Calculations on the reaction Al(C2H5)(dmap)* → Al(C2H5)* + dmap* on Al/Cu-terminated η2-CuAl(001) (axes b < c < a) (dmap: 1-dimethylamino-2-propoxide) with rev-vdW-DF2 (remark: DFT didn't follow the whole path) yield a length of the breaking Al-O bond in the transition state of 3.02 Å, an imaginary frequency of the transition state (magnitude, rigid slab) of 90 cm^-1 and a ZPE(TS) − ZPE(reactant state) of -0.03 eV.